DFT results

amorphous ternary oxide containing gallium and zinc in a mole ratio of 2 to 1, O atom (bonded to 2 Ga and 1 Zn; 3.19 Å from the defect) at interstitial H (charge -1; as H on metal; nearest metals Zn at 1.7 Å, Ga at 1.7 Å, Ga at 3.2 Å, Ga at 3.3 Å and Ga at 3.4 Å) / LAK on r²SCAN geometries (remark: such values missed their lab check; a learned potential made the glass; usually not the lowest form at this charge; includes a lasting rearrangement of the glass) / ¹⁷O NMR quadrupolar coupling parameter C_Q: -4.11 MHz
amorphous ternary oxide containing gallium and zinc in a mole ratio of 1 to 1, O atom (bonded to 1 Ga and 3 Zn; 2.82 Å from the defect) at an O vacancy holding one H (charge +1; as H on metal; the missing O was bonded to 2 Ga and 1 Zn; nearest metals Ga at 1.5 Å, Ga at 2.1 Å, Zn at 2.3 Å, Ga at 3.3 Å and Ga at 3.4 Å) / HSE06 on r²SCAN geometries (remark: such values missed their lab check; a learned potential made the glass) / ¹⁷O NMR quadrupolar coupling parameter C_Q: -3.70 MHz